{"compound": "GaTi2", "space_group": "No. 63", "system": "Mo substitutional on Ti (next to 4 Ga and 8 Ti), on 1 of 24 sublattice sites", "method": "PBEsol", "DOS within ~0.4 eV of EF [states/eV per atom]": 1.014}
{"compound": "parkerite-type Bi2Ni3Se2", "method": "r2SCAN", "DOS within ~0.4 eV of EF [states/eV per atom]": 0.334}
{"compound": "Co3FeSc2", "space_group": "No. 166", "system": "Ni substitutional on Fe, on 1 of 4 sublattice sites", "method": "HSE06", "DOS within ~0.4 eV of EF [states/eV per atom]": 0.402, "DOS spin polarization near EF [%]": -26.33, "M_tot per cell [Bohr magnetons]": 19.54, "highest spin magnetic moment among all atomic sites [Bohr magnetons]": 2.953}
{"compound": "Ag6Au2Li3", "space_group": "No. 12", "method": "r2SCAN", "DOS within ~0.4 eV of EF [states/eV per atom]": 0.256, "mixing enthalpy with respect to C2/m Li3Au8 and C2/m Li3Ag8 [meV per atom]": -29.66}
{"compound": "Cu5Si", "space_group": "P-62m", "system": "neutral Cu vacancy (next to 10 Cu and 2 Si), 36-atom cell", "method": "r2SCAN", "DOS within ~0.4 eV of EF [states/eV per atom]": 0.320}
{"compound": "AgAl3CuPt", "space_group": "No. 25", "system": "Mn substitutional on Cu, on 1 of 4 sublattice sites", "method": "BLYP", "DOS within ~0.4 eV of EF [states/eV per atom]": 0.442, "DOS spin polarization near EF [%]": -11.01, "M_tot per cell [Bohr magnetons]": 2.601, "highest spin magnetic moment among all atomic sites [Bohr magnetons]": 2.848}
{"compound": "NiAuSnSb", "space_group": "P3m1", "system": "Ga substituting for Sn, 1 in 9", "method": "r2SCAN+rVV10", "DOS within ~0.4 eV of EF [states/eV per atom]": 0.408}
{"compound": "MoNbO4", "space_group": "No. 119", "system": "neutral Nb-on-Mo antisite defect, 30-site supercell", "method": "rev-vdW-DF2+U", "DOS within ~0.4 eV of EF [states/eV per atom]": 0.176}
{"compound": "CaFeIrP2", "space_group": "I-4m2", "system": "S substituting for P, 1 in 10", "method": "r2SCAN+SOC", "DOS within ~0.4 eV of EF [states/eV per atom]": 0.407}
{"compound": "Mn3Si", "space_group": "Fm-3m", "system": "Li substituting for Si, 1 in 8", "method": "r2SCAN", "remark": "doubtful: the cells may be in different spin or electronic states, so their differences needn't come from the stated change", "DOS within ~0.4 eV of EF [states/eV per atom]": 0.637, "DOS spin polarization near EF [%]": 34.79, "M_tot per cell [Bohr magnetons]": 53.72, "highest spin magnetic moment among all atomic sites [Bohr magnetons]": 3.235}
{"compound": "CaF2-type Al2Pt", "method": "r2SCAN+SOC", "DOS within ~0.4 eV of EF [states/eV per atom]": 0.379}
{"compound": "Al6AuGe4La2", "space_group": "No. 166", "system": "neutral Al-on-Ge antisite defect (site 1 of 2), 52-site supercell", "method": "r2SCAN", "DOS within ~0.4 eV of EF [states/eV per atom]": 0.263}
{"compound": "tetrataenite (FeNi)", "system": "Sn substitutional on Fe, on 1 of 16 sublattice sites", "method": "r2SCAN", "DOS within ~0.4 eV of EF [states/eV per atom]": 0.575, "DOS spin polarization near EF [%]": -49.46, "M_tot per cell [Bohr magnetons]": 51.57, "highest spin magnetic moment among all atomic sites [Bohr magnetons]": 2.918}
{"compound": "Ga6LaSc", "space_group": "No. 123", "system": "neutral Sc vacancy, 32-site supercell", "method": "LDA", "DOS within ~0.4 eV of EF [states/eV per atom]": 0.465}
{"compound": "CaCu4Rh", "space_group": "No. 216", "system": "Ni substitutional on Cu, on 1 of 16 sublattice sites", "method": "HSE06", "DOS within ~0.4 eV of EF [states/eV per atom]": 0.307}
{"compound": "hexagonal OZr", "system": "Sb substitutional on Zr (6-fold site), with 16.7% antimony", "method": "r2SCAN+SOC", "DOS within ~0.4 eV of EF [states/eV per atom]": 0.275}
{"compound": "ordered SrNiSn0.5Si1.5", "space_group": "No. 8", "method": "r2SCAN", "DOS within ~0.4 eV of EF [states/eV per atom]": 0.418, "GH [GPa]": 45.80, "Hill-averaged Young's modulus [GPa]": 115.6, "highest zone-center phonon frequency of the computed cell [1/cm]": 366.4, "mixing enthalpy with respect to Cmcm SrNiSi2 and Cmcm SrNiSn2 [meV per atom]": 26.22, "Poisson's ratio (Hill)": 0.262}
{"compound": "AsHfRh", "space_group": "No. 62", "system": "neutral As vacancy, 24-site supercell", "method": "r2SCAN+D3(BJ)", "DOS within ~0.4 eV of EF [states/eV per atom]": 0.365}
{"compound": "Al7CaNi5", "space_group": "No. 44", "method": "MS0", "DOS within ~0.4 eV of EF [states/eV per atom]": 0.435}
{"compound": "BaInMgPt2", "space_group": "No. 119", "system": "Cd substitutional on In, on 1 of 5 sublattice sites", "method": "optPBE-vdW", "DOS within ~0.4 eV of EF [states/eV per atom]": 0.462}
{"compound": "Pt3Pd3Ge2Si", "space_group": "P3", "system": "neutral Ge vacancy (3-fold site), 27-atom cell", "method": "PBEsol", "DOS within ~0.4 eV of EF [states/eV per atom]": 0.369}
{"compound": "BiSc2Te", "space_group": "No. 160", "method": "PBEsol", "DOS within ~0.4 eV of EF [states/eV per atom]": 0.586}
{"compound": "Au2Cu2SbSn", "space_group": "No. 107", "system": "neutral Sn-on-Sb antisite defect, 30-site supercell", "method": "r2SCAN", "DOS within ~0.4 eV of EF [states/eV per atom]": 0.314}
{"compound": "Sn3Ge4Si5", "space_group": "Cm", "system": "neutral Ge vacancy (site 3 of 4), 24-atom cell", "method": "PBEsol", "DOS within ~0.4 eV of EF [states/eV per atom]": 0.208}